DFT results

cesium thallium potassium sulfide (CsTlK₂S₂) (space group Pmn2₁) / WC (remark: doubtful: it includes the strain energy of another functional's geometry) / formation energy referenced to the Pnma phases of CsKS and TlKS: 2.381 meV/atom